Calculated properties

Calculations on Ce substituting for Hf in HfS3 (P21/m) (1 in 12) with r2SCANh yield a calculated widest gap near the Fermi level of 1.963 eV and a calculated gap between filled and empty levels of 1.963 eV. In the lab, undoped HfS3 (ZrSe3 type, P21/m) shows an optical gap of 2.8 eV (optical absorption).